{"compound": "zinc metagermanate", "space_group": "Pnma", "system": "(100) slab, d_slab = 10.1 Å", "method": "HSE06", "calculated band gap [eV]": 3.37}
{"compound": "Nb3Rh7", "space_group": "C2/m", "system": "(100) surface, 6.9 Å film", "method": "HSE06", "calculated band gap [eV]": 0.00}
{"compound": "Te2SeO7", "space_group": "Pmn21", "system": "nanosheet, 1L", "method": "PBEsol+D3", "calculated band gap [eV]": 3.24}
{"compound": "RhAsS", "space_group": "Pca21", "method": "HSE06", "calculated band gap [eV]": 1.92, "observed": "RhAsS (phase not stated): band gap 1.2 eV"}
{"compound": "Hf4BiAsP2", "space_group": "P-6m2", "system": "(11-20) slab, d_slab = 5.6 Å", "method": "HISS", "calculated band gap [eV]": 0.00}
{"compound": "CaY3Zr2N6", "space_group": "C2/m", "method": "PBEsol", "calculated band gap [eV]": 0.00}
{"compound": "KCaAs", "space_group": "P4/nmm", "system": "(100) slab, d_slab = 10.1 Å", "method": "HSE06", "calculated band gap [eV]": 1.51}
{"compound": "Mo2Sn2Se7S", "space_group": "Pm", "method": "rev-vdW-DF2", "calculated band gap [eV]": 0.00}
{"compound": "Pt3Cu2", "space_group": "P-3m1", "method": "HSE06", "calculated band gap [eV]": 0.00}
{"compound": "GaB2P3", "space_group": "Imm2", "system": "(100) surface, 6.7 Å film", "method": "PBEsol", "calculated band gap [eV]": 0.53}
{"compound": "HfZr2TiN4", "space_group": "P4mm", "system": "(110) slab, d_slab = 9.0 Å", "method": "optB88-vdW", "calculated band gap [eV]": 0.00}
{"compound": "In2AlPBi2", "space_group": "I-4m2", "method": "HSE06", "calculated band gap [eV]": 0.00}